Calculated properties

Crystal & System & Functional & Remark & ΔE_seg,FS from substitutional bulk Ru, minimum-energy site on either fracture surface, negative if bound [eV] \\
\hline
P impurity at the (10-13) symmetric tilt boundary with [1-210] tilt axis in hexagonal close-packed Ru & one solute atom per 0.67 nm² & DFT (r2SCAN) & not checked against measurements; the host has moments that may be an artifact & -3.21 \\